| Formula | Symmetry | System | Method | Remark | Result |
|---|---|---|---|---|---|
| Y5BSe4 | I4/m | substitutional Sc impurity at the Y site (Sc_Y) (next to 2 B and 4 Se), substituted fraction x = 1/15 | hybrid DFT (HSE06) | - | DOS within ~0.4 eV of EF 0.284 states/eV per atom |
| ScNi4Au | F-43m | Zn substituting for Ni, 25% Zn | DFT (LDA) | - | DOS within ~0.4 eV of EF 0.583 states/eV per atom |
| MgLaZn | P31m | substitutional Li impurity at the Zn site (Li_Zn) (next to 6 La and 3 Mg), substituted fraction x = 1/9 | MS0 | - | DOS within ~0.4 eV of EF 0.829 states/eV per atom |
| orthorhombic PtSi | - | - | DFT (PBEsol) | - | DOS within ~0.4 eV of EF 0.248 states/eV per atom |
| La3Al2 | P4/mbm | - | DFT (PBEsol) | - | DOS within ~0.4 eV of EF 1.315 states/eV per atom |
| Y4ZrSi3 | P-31m | substitutional vanadium impurity at the Zr site, substituted fraction x = 1/4 | optPBE-vdW | - | DOS within ~0.4 eV of EF 0.734 states/eV per atom; spin polarization near EF -4.07 %; total magnetization of the cell 1.579 μ_B; largest local spin magnetic moment μ_spin 1.656 μ_B |
| RhIr2Te6 | C2/m | substitutional Bi impurity at the Te site (Bi_Te) (next to 3 Ir), doped with 4.17% bismuth | DFT (PBEsol) | - | DOS within ~0.4 eV of EF 0.309 states/eV per atom |
| Si8CGe7 | Cm | neutral interstitial H atom (H_i), cell size N_atoms = 32 | HSE12s | - | DOS within ~0.4 eV of EF 0.082 states/eV per atom |
| Sr2Cu3O5 | Cmmm | substitutional Br impurity at the O site (Br_O) (site 1 of 3), doped with 20% bromine | r2SCAN+SOC | - | DOS within ~0.4 eV of EF 0.163 states/eV per atom |
| LaIrAs2 | R-3m | neutral As-on-Ir antisite (As_Ir), cell size N_atoms = 32 | DFT (PBEsol) | - | DOS within ~0.4 eV of EF 0.238 states/eV per atom |
| D019 Ti3In | - | substitutional Cu impurity at the In site (Cu_In), doped with 25% copper | HSE12s | - | DOS within ~0.4 eV of EF 0.916 states/eV per atom |
| SnGeIn4Te8 | C2/m | - | rVV10 | - | DOS within ~0.4 eV of EF 0.366 states/eV per atom; modulus of rigidity (Hill average) 10.69 GPa; modulus of elasticity (Hill average) 28.98 GPa; Poisson's ratio (Voigt–Reuss–Hill average) 0.356 |
| Pt5Se6Te4 | P-1 | - | DFT (LDA) | - | DOS within ~0.4 eV of EF 0.362 states/eV per atom |
| Y8Ge5S | I-4 | substitutional Sb impurity at the Ge site (Sb_Ge) (site 2 of 2), substituted fraction x = 1/10 | DFT (r2SCAN) | doubtful: the cells may differ in a second way, such as a distortion that only some of them made, so their differences needn't come from the stated change | DOS within ~0.4 eV of EF 0.654 states/eV per atom |
| Ta2WSnS8 | P1 | substitutional Se impurity at the S site (Se_S) (site 4 of 8), substituted fraction x = 1/16 | optB88-vdW | - | DOS within ~0.4 eV of EF 0.357 states/eV per atom |
| Cu2HgSnS2Te2 | Fmm2 | substitutional Zn impurity at the Hg site (Zn_Hg), substituted fraction x = 1/4 | hybrid DFT (HSE06) | - | DOS within ~0.4 eV of EF 0.029 states/eV per atom |
| ZrTaNi4 | F-43m | - | DFT (PBEsol) | - | DOS within ~0.4 eV of EF 1.188 states/eV per atom |
| Sc8Si3Te4Se | R-3m | - | HISS | - | DOS within ~0.4 eV of EF 0.257 states/eV per atom |
| NbIn | I4/mmm | Ga substituting for In, 1 in 12 | DFT (r2SCAN) | doubtful: the cells may differ in a second way, such as a distortion that only some of them made, so their differences needn't come from the stated change | DOS within ~0.4 eV of EF 0.569 states/eV per atom |
| Ca3Ni6Cu2Al | C2/m | neutral Cu vacancy (V_Cu), cell size N_atoms = 36 | DFT (PBEsol) | - | DOS within ~0.4 eV of EF 0.664 states/eV per atom |
| ScTi5N6 | C2/m | neutral N vacancy (V_N) (site 1 of 2), cell size N_atoms = 36 | hybrid DFT (HSE06) | - | DOS within ~0.4 eV of EF 0.309 states/eV per atom |
| UCo2Si2 | Fmmm | neutral interstitial H atom (H_i), cell size N_atoms = 30 | DFT (r2SCAN) | - | DOS within ~0.4 eV of EF 0.603 states/eV per atom; spin polarization near EF 17.93 %; total magnetization of the cell 8.337 μ_B; largest local spin magnetic moment μ_spin 2.117 μ_B |
| VSnS3Te | P3m1 | neutral S interstitial (S_i), cell size N_atoms = 24 | rVV10 | - | DOS within ~0.4 eV of EF 0.473 states/eV per atom; spin polarization near EF 52.64 %; total magnetization of the cell 6.206 μ_B; largest local spin magnetic moment μ_spin 1.535 μ_B |
| Ca4AlSn3 | C2/c | substitutional Na impurity at the Ca site (Na_Ca), substituted fraction x = 1/16 | DFT (LDA) | doubtful | DOS within ~0.4 eV of EF 0.323 states/eV per atom |
| fcc Ag | - | substitutional Re atom (Re_Ag), substituted fraction x = 1/27 | SCAN+rVV10 | doubtful | DOS within ~0.4 eV of EF 0.323 states/eV per atom; total magnetization of the cell 2.351 μ_B; largest local spin magnetic moment μ_spin 1.946 μ_B |
| MgLaCoAl2 | P4/mmm | neutral Al vacancy (V_Al), cell size N_atoms = 30 | hybrid DFT (HSE06) | - | DOS within ~0.4 eV of EF 0.382 states/eV per atom |
| Ba2CuN2 | I4/mmm | neutral Cu vacancy (V_Cu), cell size N_atoms = 25 | DFT (PBEsol) | - | DOS within ~0.4 eV of EF 0.756 states/eV per atom |
| MnFe6Co | I4/mmm | - | DFT (LDA) | - | DOS within ~0.4 eV of EF 1.209 states/eV per atom; spin polarization near EF 21.38 %; largest local spin magnetic moment μ_spin 2.089 μ_B |
| L12 Pt3Al | - | substitutional Ti impurity at the Pt site (Ti_Pt), doped with 16.7% titanium | DFT (r2SCAN) | - | DOS within ~0.4 eV of EF 0.715 states/eV per atom |
| LaPd2Al3 | P6/mmm | substitutional In impurity at the Al site (In_Al), doped with 11.1% indium | BLYP | - | DOS within ~0.4 eV of EF 0.480 states/eV per atom |
| La3Pd | Cmcm | neutral La vacancy (15-fold site), 24-atom cell | r2SCAN+SOC | - | DOS within ~0.4 eV of EF 1.285 states/eV per atom |
| Sc6O | P-31m | - | HISS | - | DOS within ~0.4 eV of EF 1.063 states/eV per atom |